DFT results

| compound | method | remark | jump rate per path parallel to the step at its foot, 25 °C [s⁻¹] | jump rate per path parallel to the step at its foot, 100 °C [s⁻¹] | jump rate per path parallel to the step at its foot, 250 °C [s⁻¹] | jump rate per path parallel to the step at its foot, 400 °C [s⁻¹] |
|---|---|---|---|---|---|---|
| one adsorbed Ir atom at a B-type step (triangular microfacet) of Ir(111) with an alternating Ir–Ge step edge | transition-state theory on r2SCAN+rVV10 | this method missed its lab check on barriers; the adatom is metastable, as it's lower once it enters or rearranges the surface; the added element's arrangement is assumed | 6.9e-06 | 0.024 | 250 | 44000 |
| single Al adatom at an A-type step on Al(111) with 50% Ge in the edge row, at every other site | transition-state theory on PBEsol with r2SCAN+rVV10's prefactor | the same calculation in r2SCAN+rVV10 missed its lab check on barriers; the adatom is metastable, as it's lower once it enters or rearranges the surface; the added element's arrangement is assumed | 2e+06 | 4e+07 | 1.2e+09 | 8.1e+09 |
| lone Ru adatom at an A step (square microfacet) of Ru(0001), with Cu at every third step-edge site | transition-state theory on PBEsol | the same calculation in r2SCAN+rVV10 missed its lab check on barriers; the added element's arrangement is assumed | 1.1e-16 | 6.8e-11 | 0.00026 | 1.2 |